InGa$_{2}$As$_{2}$Sb in Cm | DFT-r2SCAN (remark: doubtful: so small a gap may close between the k-points) | calculated bandgap energy 0.03 eV
D03 Fe3Ga in Fm-3m | PW91 (remark: without LO-TO splitting) | top zone-centre optical mode 270 cm^-1
ordered Ga$_{0.6}$Al$_{0.4}$P$_{0.2}$Sb$_{0.8}$ in Imm2 | DFT-PBEsol | formation enthalpy -0.15 eV atom⁻¹
GaTlS$_{2}$, 2D sheet, constrained to the TlGaSe$_{2}$ lattice | PET-OMAD-S (machine-learned potential) (remark: without LO-TO splitting) | top zone-centre optical mode 279 cm^-1